Computed values

SrY3HfN5 (P2/m)
functional: r2SCAN
density: 6.90 g/cm³
energy above competing phases: 19 meV/atom
cohesive energy: 6.25 eV/atom

Nb9Mn2S6 (P-62m, #189)
functional: r2SCAN+rVV10
bulk modulus: 117 GPa

Cs2NaInBi2 (Ibam), start: r²SCAN
functional: G0W0 from r2SCAN
least direct gap by G0W0 from r2SCAN: 1.01 eV
excess of the least direct gap over the band gap by G0W0 from r2SCAN: 0.07 eV

Al2Fe2Si3 (I4/mmm, #139)
functional: r2SCAN
volume: 13.3 Å³ per atom

VSc2C2 (P-3m1, #164), no spin
functional: r2SCAN
formation energy: -0.56 eV per atom

AlV2As3 (Amm2, #38)
functional: r2SCAN+rVV10
density: 5.32 g/cm³
energy above competing phases: 66 meV/atom
cohesive energy: 4.38 eV/atom
states at Fermi level: 0.20 per eV per atom

chalcopyrite zinc germanium phosphide
functional: r2SCAN
net magnetic moment: 0.00 μB per atom

LaCo4Ru (Cmmm)
functional: PBEsol
formation energy: 0.06 eV per atom

Al14CuNi18Zr6 (Pm-3, #200)
functional: r2SCAN
volume: 13.4 Å³ per atom

AlF3 (aluminum fluoride) (Fd-3m, #227)
functional: DD-r2SCANH
excess of the least direct gap over the band gap by DD-r2SCANH: 0.43 eV

WAlN3 (R-3, #148)
functional: r2SCAN
volume: 10.2 Å³ per atom

HgSe2 (Pa-3, #205)
functional: r2SCAN+rVV10
volume: 25.4 Å³ per atom

FeKH4P4O14 (P-1, #2)
functional: r2SCAN+U+rVV10
density: 2.76 g/cm³
energy above competing phases: -14 meV/atom

In3Fe2MnO9 (Cmcm, #63)
functional: r2SCAN+U
shear modulus: 74 GPa
Young's modulus: 197 GPa

Ga8Co11Cr5 (P-42m, #111)
functional: r2SCAN
remark: the magnetic order is undecided
largest atomic moment: 2.66 μB
magnetisation: 0.43 T
size of the spin polarisation at Fermi level: 56 %

Bi2SiO5 (bismuth metasilicate) (Cmc21, #36)
functional: r2SCAN
volume: 14.0 Å³ per atom